## wurtzite AlN
DFT (LDA) results
hole mass (harmonic mean over directions): 0.649 m_e

## K2S (Fm-3m), +3% uniaxial strain along [111], other dimensions held
DFT-PBE results
energy relative to the unstrained cell: 2.800 meV/atom
uniaxial stress, positive in tension: 0.789 GPa